Crystal; Space group; Theory; Result
chalcopyrite BeSnAs2; No. 122; Boltzmann equation in r²SCAN+rVV10; "coherence fraction κ_C/(κ_P + κ_C) at 300 K from r2SCAN BTE calculations 0.43 %; κ_L anisotropy (max/min) at 300 K from the r²SCAN phonon BTE 1.16; smallest eigenvalue of the κ_L tensor at 300 K (r2SCAN-BTE) 22.74 W/mK; mean relative phonon linewidth at 300 K (dispersion-corrected r2SCAN) 0.3 %; lattice thermal conductivity (κ_xx + κ_yy + κ_zz)/3 at 300 K (r2SCAN, BTE) 25.12 W/mK"
Ba2(CN2)F2; No. 164; Boltzmann equation in r²SCAN; "coherence fraction κ_C/(κ_P + κ_C) at 300 K from r2SCAN BTE calculations 8.60 %; κ_L anisotropy (max/min) at 300 K from the r²SCAN phonon BTE 2.04; smallest eigenvalue of the κ_L tensor at 300 K (r2SCAN-BTE) 1.22 W/mK; mean fractional phonon linewidth at T = 300 K from r²SCAN Boltzmann transport calculations 5.16 %; lattice thermal conductivity (κ_xx + κ_yy + κ_zz)/3 at 300 K (r2SCAN, BTE) 2.07 W/mK"
MgZnGe2As4; No. 82; Boltzmann equation in r²SCAN+rVV10; "coherence fraction κ_C/(κ_P + κ_C) at 300 K from r2SCAN BTE calculations 0.65 %; κ_L anisotropy (max/min) at 300 K from the r²SCAN phonon BTE 1.04; smallest eigenvalue of the κ_L tensor at 300 K (r2SCAN-BTE) 13.58 W/mK; mean fractional phonon linewidth at T = 300 K from r²SCAN Boltzmann transport calculations 0.71 %; mean phonon thermal conductivity κ_ph at 300 K calculated using r2SCAN with van der Waals corrections 13.8 W/mK"
Sc2GeS; R-3m; Boltzmann equation in r²SCAN; "coherence fraction κ_C/(κ_P + κ_C) at 300 K from r2SCAN BTE calculations 1.06 %; mean fractional phonon linewidth at T = 300 K from r²SCAN Boltzmann transport calculations 0.65 %"
Zn2GeS4; No. 121; Boltzmann equation in r²SCAN; "coherence fraction κ_C/(κ_P + κ_C) at 300 K from r2SCAN BTE calculations 0.65 %; κ_L anisotropy (max/min) at 300 K from the r²SCAN phonon BTE 1.61; smallest eigenvalue of the κ_L tensor at 300 K (r2SCAN-BTE) 10.41 W/mK; mean fractional phonon linewidth at T = 300 K from r²SCAN Boltzmann transport calculations 1.36 %; average lattice thermal conductivity at 300 K (r2SCAN) 12.54 W/mK"
MgZnTeSe; No. 160; Boltzmann equation in r²SCAN; "coherence fraction κ_C/(κ_P + κ_C) at 300 K from r2SCAN BTE calculations 0.44 %; κ_L anisotropy (max/min) at 300 K from the r²SCAN phonon BTE 1.33; smallest eigenvalue of the κ_L tensor at 300 K (r2SCAN-BTE) 11.45 W/mK; mean fractional phonon linewidth at T = 300 K from r²SCAN Boltzmann transport calculations 0.81 %; average lattice thermal conductivity at 300 K (r2SCAN) 14.0 W/mK"
Ba3Ga3TaSi2O14 (barium tantalum gallium silicate); No. 150; Boltzmann equation in r²SCAN; "coherence fraction κ_C/(κ_P + κ_C) at 300 K from r2SCAN BTE calculations 12.14 %; κ_L anisotropy (max/min) at 300 K from the r²SCAN phonon BTE 1.53; smallest eigenvalue of the κ_L tensor at 300 K (r2SCAN-BTE) 2.61 W/mK; mean fractional phonon linewidth at T = 300 K from r²SCAN Boltzmann transport calculations 2.38 %; average lattice thermal conductivity at 300 K (r2SCAN) 3.07 W/mK"
scheelite-type BaMoO4; I41/a; Boltzmann equation in r²SCAN; "coherence fraction κ_C/(κ_P + κ_C) at 300 K from r2SCAN BTE calculations 8.92 %; κ_L anisotropy (max/min) at 300 K from the r²SCAN phonon BTE 1.24; lattice thermal conductivity along the least conductive direction at 300 K (r2SCAN) 2.23 W/mK; mean fractional phonon linewidth at T = 300 K from r²SCAN Boltzmann transport calculations 2.36 %; lattice thermal conductivity (κ_xx + κ_yy + κ_zz)/3 at 300 K (r2SCAN, BTE) 2.58 W/mK"